Computed values

Crystal & Case & Functional & Remark & Si-Br distance at the transition state (a bond that the reaction forms) [Å] & N-H distance at the transition state (a bond that the reaction forms) [Å] & Scissile Br–H bond length in the transition structure [Å] & Transition-state N-Si bond length, shorter of the two bonds broken [Å] & Transition-state N-Si bond length, longer of the two bonds broken [Å] & Lower bound on the imaginary frequency of the transition state [1/cm] \\
\hline
clean (0001) face of beta-Si$_{3}$N$_{4}$ & etch step *Si + *NH2 + HBr(g) → *Si-Br + NH3(g) (HBr turning NH2 into NH3; once the site has reacted with 2 HBr), simulation box with 1.50 nm² in-plane area & r2SCAN+rVV10 & the surface is metastable, as it has a lower form & 2.46 & 2.04 & 1.46 & 1.75 & 2.74 & 424 \\